First-principles data

[HISS] BaMgAsF in P4/nmm: theoretical widest gap in the density of states around EF = 2.457 eV, theoretical electronic gap between occupied and empty levels = 2.457 eV
[HSE06] BaAgCrTe₃ in P2₁/m, Na replacing Ba, substituted fraction x = 1/4 (remark: doubtful: the moment doesn't fit the electron count, so bands are partly filled on this k-mesh): theoretical widest gap in the density of states around EF = 0.256 eV, theoretical electronic gap between occupied and empty levels = 0.000 eV, net magnetic moment of the simulation cell (spin only) = 11.5 Bohr magnetons, maximum site-projected spin moment = 3.448 Bohr magnetons
[PET-OMat-S (machine-learned potential)] Na₂LaYTe₃S in Pm: mean atomic volume = 31.7 Å3/atom
[r²SCAN] MgRh₂NiC in P4/mmm, Ag replacing Rh, substituted fraction x = 1/12: DOS near EF (about ±0.4 eV) = 0.390 states/eV per atom
[r²SCAN] Ni₂ZrGe₂ in I4/mmm, (100) surface, 7.6 Å thin film: E_surf = 2.01 J/m²
[r²SCAN] WFe₃ in Pm3̄m, (111) surface, 6.2 Å thin film: net spin moment = 1.13 μB/atom
[vdW-DF-C09] Pd2ZnIn in Fm-3m, neutral Pd vacancy, 32-atom cell: DOS near EF (about ±0.4 eV) = 0.328 states/eV per atom
[PBEsol+DMFT] Mn₂ZnO₆ in P3̄1m, neutral interstitial Cu atom, 27-atom supercell: largest persistent d-electron local moment in the paramagnet = 2.635 Bohr magnetons, maximum equal-time d-shell moment = 2.934 Bohr magnetons
[N12] Rh₄CuNi₃Al₄ in Amm2 (remark: doubtful: it relaxed to a cell whose proportions differ from the given one's by over 8%): DOS near EF (about ±0.4 eV) = 0.682 states/eV per atom, ΔE_mix vs. Fmmm RhCuAl and Fmmm RhNiAl = 3.080 meV/atom
[MS-B86bl] MgSc2Au2 in P4/mbm: DOS near EF (about ±0.2 eV) = 0.753 states/eV per atom
[GGA-PBEsol] Pd5HgSe in P4/mmm, Te substituting for Se, 1 in 4: DOS near EF (about ±0.4 eV) = 0.360 states/eV per atom
[r²SCAN] Hf₅S₈ in R3̄m, Br replacing S (3-fold site), substituted fraction x = 1/16: cell length a = 7.195 Å, unit-cell parameter c = 17.74 Å, ⟨dNN⟩ (dopant site, 3-fold coordination) = 2.771 Å, relative variation of the volume per atom = 0.770 %